First-principles data

formula  symmetry  case  method  magnetic moment of N [μB]
Co  Fm-3m  N-N pair (interstitial N), 108-site supercell, 4.96 Å apart, sharing no host neighbours, each N beside 6 Co  r²SCAN  0.03